First-principles data

Within LAK on r2SCAN geometries, an O atom (bonded to 1 In, 1 Ga and 1 Zn; 3.94 Å from the defect) at interstitial H (charge -1; as a hydroxyl; nearest metals Zn at 2.3 Å, Ga at 2.3 Å, In at 2.5 Å, Ga at 2.8 Å and In at 2.8 Å) in melt-quenched amorphous InGaZnO<sub>4</sub> (quench rate 3 K/ps) (remark: such values missed their lab check; a learned potential made the glass; it may ionize in a larger cell; metals trap two of the electrons, and in HSE06 such forms are almost never as stable as charge +1) is found to have a quadrupole coupling C_Q of ¹⁷O of -3.98 MHz.